| formula | case | theory | remark | molecular adsorption energy (negative if bound) [eV] |
|---|---|---|---|---|
| amorphous SiO₂ film surface with an areal OH density of 4.1/nm² | tetrakis(tert-butoxo)hafnium adsorbed on a full inhibitor layer of trimethoxy(propyl)silane (bound by Si(nPr)(OMe)3 + H* → SiC5H13O2* + CH4O; 2.8 per nm²), lateral cell area: 1.45 nm² | rev-vdW-DF2//r2SCAN+rVV10 | not checked against measurements; one patch of a glass that a learned potential made; the slab has a lower form | -0.79 |
| pristine W(110) | H2O adsorbed on a full inhibitor layer of hexamethyldisilazane (bound by SiMe3(NHSiMe3) → Si2C6H18N* + ½ H2; 2.0 per nm²), lateral cell area: 1.48 nm² | RPBE//r2SCAN+rVV10 | r2SCAN+rVV10 missed its lab check on layers' densities and losses; includes a rearrangement of the surface; some of the layer's molecules broke further as it was packed | -0.29 |
| pristine Ru(0001) | tetrakis(dimethylamido)hafnium adsorbed on a full inhibitor layer of 1,3-dimethylimidazol-2-ylidene (bound by IMe → C5H7N2* + ½ H2; 3.8 per nm²), less one molecule per cell,, lateral cell area: 1.57 nm² | r2SCAN+rVV10 | not checked against measurements | -1.08 |
| amorphous Si₃N₄ surface with 4.3 NH₂ nm⁻² and 4.3 NH nm⁻² | dimethylbis(methylcyclopentadienyl)hafnium adsorbed on a full inhibitor layer of acetylacetone (enol) (bound by Hacac + NH2* → C5H7O2* + NH3; 3.4 per nm²), less one molecule per cell,, lateral cell area: 1.16 nm² | HSE06-D3(BJ)//r2SCAN+rVV10 | not checked against measurements; one patch of a glass that a learned potential made; the slab has a lower form | -0.93 |